Computed values

Crystal; Space group; System; Method; Remark; Formation energy [eV/atom]
ordered CdS₀.₂Se₀.₈; I4/m; -; DFT-LDA; doubtful: it includes the strain energy of another functional's geometry; -0.50
Co₄Ga₃Sn; R3̄m; -; hybrid DFT (HSE06); doubtful; -0.06
Be4ZnS5; I-4m2; -; DFT (PBEsol); -; -1.02
LiPd₂Sb; Fm3̄m; -; mBEEF; -; -0.76
ordered AsSbSe₁.₅Te₁.₅; Pm; -; MACE-MPA-0 (machine-learned potential); doubtful: it relaxed to a cell whose proportions differ from the given one's by over 8%; 0.03
Sc2Rh4Zn2B; I4/mmm; -; MACE-MPA-0 (machine-learned potential); -; -0.73
NbCoGe; Pnma; -; DFT (r2SCAN); -; -0.44
Y₂TiNiSi₂; P4̄m2; -; DFT (PBEsol); -; -0.75
Zr₂AgNiCu₂In₂; P4̄m2; -; optPBE-vdW; -; -0.25
TiNbSb; I4/mmm; -; vdW-DF3-opt1; doubtful: it includes the strain energy of another functional's geometry; -0.40
Fe₂AgGa₃; P4/mmm; -; DFT (PBEsol); -; -0.08
BaPd₂Cd; Pmmn; -; r2SCAN+SOC; doubtful: it includes the strain energy of another functional's geometry; -0.55
In₂GeO₂; I4/mmm; -; DFT (r2SCAN); -; -0.76
ordered MgSe₀.₈Te₀.₂; I4/mmm; -; DFT (PBEsol); -; -1.15
Hf₂Mo; C2/m; -; DFT (r2SCAN); -; -0.05
MgZnGa; I4mm; -; DFT (PBEsol); -; -0.03
ordered Mg₀.₂₅Cd₀.₅Zn₀.₂₅Te; R3m; R3m-type order, 10% pairs of dissimilar atoms; DFT (r2SCAN); -; -0.67
Rh2CoSe6; C2/m; -; PET-OMat-S (machine-learned potential); -; -0.37
RbIrAsO₆; P312; -; DFT (r2SCAN); -; -1.20
AgAu₂PdIn₂; P3m1; -; TM; doubtful: it includes the strain energy of another functional's geometry; -0.24
Ge₃Sn₄; P3̄m1; -; DFT (PBEsol); -; 0.11
Hf3SSe2Te3; P3m1; -; TPSS; doubtful: it includes the strain energy of another functional's geometry; -1.13
Ir2Co3Rh; Pmm2; -; DFT-LDA; doubtful: it includes the strain energy of another functional's geometry; 0.10
K₆AsBi; P6̄m2; -; WC; -; -0.44